We ran HSE06 on LiInC (space group F-43m) and found that its calculated E_gap is 0.8 eV.
We ran MS2 on YNaSe2 (space group R-3m, #166) and found that its calculated E_gap is 2.2 eV.
We ran r²SCAN on Co4NbTa3Ge4 (space group P-43m, #215) (+0.5% uniaxial strain along [110]) and found that its calculated E_gap is 1.4 eV.
We ran rVV10 on MoTiV2S8 (space group Pmm2, #25) and found that its calculated E_gap is 0.0 eV.
We ran r2SCAN50 on SrZrGe2O7 (space group C2) and found that its calculated E_gap is 9.3 eV.
When Tl4AsBi3 (space group P-43m, #215) is calculated with HISS, the calculated E_gap is 0.0 eV.
We ran HSE06 on AlInSc2N4 (space group P2/m, #10) (+3.6% uniaxial strain along [100]) and found that its calculated E_gap is 2.5 eV.
When Au3In2Sb5 (space group R3m, #160) is calculated with r2SCAN+SOC, the calculated E_gap is 0.0 eV.